| Formula | Symmetry | Theory | Result | expt. |
|---|---|---|---|---|
| Mg2Hg | I41/amd | r2SCAN, from the optical spectrum | plasma energy of the free electrons 7.18 eV | - |
| KSbF6 (potassium hexafluoroantimonate) | P42/mcm | r2SCAN+rVV10 | net moment 0.0 μB/atom | - |
| CsSn2Cl5 | Ima2 | r2SCAN+rVV10 | energy of formation -1.5 eV/atom | - |
| K2Ti(BO3)2 | R-3m | HSE06, of the electrons alone, at long wavelengths | birefringence 0.230; refractive index 1.801 | - |
| arsenopyrite-type FeAsSe | - | DFT-HSE06 | calculated band gap 1.1 eV | band gap = 0.6 eV (arsenopyrite type, ceramic, thermal gap, from resistivity at 600-900 K, resistivity vs temperature) |
| Li2ZnGeTe4 | I-4 | r2SCAN+rVV10, harmonic | root-mean-square displacement of Ge along one axis at 298 K by r2SCAN with dispersion forces 0.122 Å | - |
| ordered Sn0.5Si0.5O2 | I41/amd | DFT-r2SCAN | volume 11 Å³/atom | - |
| Sc2TiIr5B2 | P4/mbm | DFT-r2SCAN | highest vibration at Γ, without the longitudinal shift 552 cm⁻¹; lowest optical vibration 88 cm⁻¹; frequency of Sc in step with its own copies 228 cm⁻¹ | - |
| BaPbSi2O6 | Cmcm | DFT-r2SCAN | energy of formation -2.8 eV/atom | - |
| PdP4S6 | F-43m | r2SCAN+rVV10 | volume 25 Å³/atom | - |
| SiHBr | Pmmn | DFT-HSE06 | calculated band gap 3.3 eV | - |
| CaMgGaN | Pmmn | r2SCAN+rVV10, from the optical spectrum | plasma energy of the free electrons 4.81 eV | - |
| Th2AlH5 | I4/mcm | r2SCAN+rVV10 | volume 12 Å³/atom | - |
| Sm3CuGeS7 | P63 | DFT-r2SCAN | density 5.28 g/cm³; energy above competing phases -45 meV/atom | density = 5.3768 g/cm³ (hexagonal, calculated from X-ray cell) |
| Sc2Rh2H | P4/mmm | DFT-r2SCAN | energy of formation -0.9 eV/atom | - |
| TiRh3H | Pm-3m | PBEsol with the coupling to phonons | Sommerfeld coefficient γ 5.74 mJ/(mol K²) | - |